crystal  space group  system  method  remark  result
TiCl4 over chlorinated rutile TiO2(110) bearing Cl at 2.6 nm⁻² in terminal and 2.6 nm⁻² in bridging sites  -  molecular adsorbate, areal density 0.87 nm⁻²  r²SCAN+rVV10  -  net Bader charge on the adsorbate 0.02 e; vacuum level shift on adsorption 0.16 eV
InGaZnO4 (amorphous, quench rate = 3 K/ps)  -  O atom (of a hydroxyl; neighbours Ga at 1.97 Å (which has 4 O), In at 2.19 Å (6 O); H at 0.969 Å; 0.97 Å from the defect) at interstitial H (charge -1; as a hydroxyl; nearest metals Ga at 2.4 Å, Ga at 2.5 Å, Zn at 2.5 Å, Ga at 2.8 Å and In at 2.8 Å)  r2SCAN  such values missed their lab check; a learned potential made the glass; the structure isn't a minimum in HSE06; metals trap two of the electrons, and in HSE06 such forms are almost never as stable as charge +1; includes a lasting rearrangement of the glass  quadrupole coupling C_Q of ¹⁷O -6.56 MHz; field-gradient asymmetry η 0.68
am-In2O3  -  O atom (bonded to 4 In; 2.54 Å from the defect) at an O vacancy (charge 0; the missing O was bonded to 4 In; nearest metals In at 1.6 Å, In at 1.8 Å, In at 2.2 Å, In at 2.5 Å and In at 3.6 Å)  r2SCAN  such values missed their lab check; a learned potential made the glass  quadrupole coupling C_Q of ¹⁷O 2.39 MHz; field-gradient asymmetry η 0.47
an isolated pair of neutral Mg and Mo atoms  -  lowest electronic state found, relative to the separate atoms  scalar-relativistic Hartree-Fock  not checked against measurements  interaction energy (1.8 Å apart) 6.588 eV; interaction energy (2 Å apart) 3.646 eV; interaction energy (2.2 Å apart) 2.002 eV; interaction energy (2.4 Å apart) 1.055 eV; interaction energy (2.6 Å apart) 0.519 eV; interaction energy (2.8 Å apart) 0.229 eV
diamond-cubic Ge  Fd-3m  C migration by the interstitial mechanism, path: the lowest for long-range travel, charge 0  PBEsol  the same calculation in r2SCAN missed its lab check  lowest principal value of the saddle's elastic dipole less the ground state's orientation average (positive if it expands the crystal) -3.0 eV; middle principal value of the saddle's elastic dipole less the ground state's orientation average (positive if it expands the crystal) -1.9 eV; highest principal value of the saddle's elastic dipole less the ground state's orientation average (positive if it expands the crystal) 8.8 eV
thermal rhodium ALD on Rh(211) with CpRh(η4-butadiene) pulsed first and NH3 second  -  doses: 10 Pa for 2 s then 100 Pa for 10 s, with 5 s purges  a mean-field microkinetic model on rev-vdW-DF2 (worse than guessing on published processes)  this model missed its lab check; every site acts as a step edge in the model; the precursor already loosens a ligand as it lands; the model has no sink for the precursor's carbon, so any that stays limits growth; self-limited growth  net Rh growth per cycle (400 °C) 1.9 atoms/nm²
CH3C adsorbate on a Si/Ti-terminated (131) slab of C54-type TiSi2 (bulk axes a < b < c)  -  -  optB88-vdW//rev-vdW-DF2  the same calculation in rev-vdW-DF2 missed its lab check  formation energy (against CH4(g) and H2(g)) 1.30 eV
the gas-phase reaction BHI2 → BI + HI  -  -  transition-state theory on CCSD(T)//PBE0-D3(BJ) with Lindemann falloff  the same calculation in ωB97M-V missed its lab check on main-group rates; the saddle lies below the separated products  log10 of the rate constant in s⁻¹ (300 °C, in 100 Pa of N2) -17.2
wurtzite aluminium nitride  P6_3mc  V_{Al}-H_{i} complex, charge -1, spin 1/2, about Cs symmetry, nucleus: Al with 4 N at 1.87 to 1.93 Å, 1.87 Å from the atom with the most spin, mean of 2 alike  HSE06  the isotropic part lacks core polarization  isotropic ²⁷Al hyperfine coupling a -27.5 MHz; axial ²⁷Al hyperfine coupling b (A∥ = a + 2b) 0.90 MHz
CH3O adsorbed on Si-terminated CoSi2(111)  -  -  rev-vdW-DF2  -  net Bader charge on the adsorbate -0.80 e; work function change on adsorption (one adsorbate per 1.12 nm²) -0.21 eV; highest harmonic wavenumber of the adsorbate 3020 cm-1
α-cristobalite SiO2(101) with 4.9 single silanols per nm²  -  surface O atom (bonded to Si, and to Al of the adsorbate; 0.4 Å below the adsorbate-free surface's top heavy atom) beside the adsorbed product of the step O-AlCl2* + H2O → O-AlCl(OH)* + HCl (earlier: AlCl3 monomer binds at O-H and loses Cl as HCl), coverage 0.61 per nm²  r²SCAN+rVV10  the product may have lower forms  bond length O-Si 1.59 Å; bond length O-Al (to the adsorbate) 1.71 Å
a-In-Ga-O (cation ratio In:Ga = 1:1)  -  O atom (bonded to 1 In and 2 Ga; 3.41 Å from the defect) at an O vacancy (charge 0; the missing O was bonded to 3 In; nearest metals In at 1.7 Å, In at 1.9 Å, In at 2.6 Å, Ga at 3.4 Å and Ga at 3.5 Å)  LAK on r²SCAN geometries  such values missed their lab check; a learned potential made the glass  quadrupole coupling C_Q of ¹⁷O 4.92 MHz
Sc(CH3NCH2)(N(CH3)2)2 adsorbed on Sc/Si-terminated ScSi(010) (axes c < a < b)  -  -  rev-vdW-DF2  this method missed its lab check; the program warned about an electronic state  formation energy (against Sc(s), CH4(g), NH3(g) and H2(g)) 0.79 eV
H2 adsorbed on Ru(0001) precovered with 1.3 chd per nm²  -  1.59 nm² cell, chd: 1,3-cyclohexadiene  RPBE//rev-vdW-DF2  the same calculation in rev-vdW-DF2 missed its lab check on clean surfaces; the search may have missed a lower arrangement of the layer  adsorption energy (negative if bound) -0.26 eV
monoclinic hafnium dioxide  P2_1/c  Ti_{Hf}-V_{O} complex, charge 0, spin 1, on the O site with 3 Hf at a mean 2.08 Å, about C1 symmetry, nucleus: O with 3 Hf at 2.05 to 2.10 Å, 3.65 Å from the atom with the most spin  r²SCAN on HSE06 geometries  in a test radical the isotropic part was over 25% off the all-electron value  isotropic ¹⁷O hyperfine coupling a -4.45 MHz; axial ¹⁷O hyperfine coupling b (A∥ = a + 2b) -1.39 MHz
gas-phase reaction MoO2I2 + NH3 → MoO2I(NH2) + HI  -  -  PBE0-D3(BJ)  not checked against measurements  reaction enthalpy at 298 K 48.6 kJ/mol; reaction entropy at 298 K and 1 bar 3 J/(mol K)